According to DD-PBE0, Sr2MgS3 (P-3m1) has a calculated widest DOS gap near the Fermi level EF of 3.921 eV and a calculated highest occupied to lowest unoccupied eigenvalue gap of 3.921 eV.
At the AM05 level, Ga_Ir in A15 IrNb3 (25% Ga substitution) shows a density of states within about 0.4 eV of the Fermi energy of 0.878 states/eV per atom.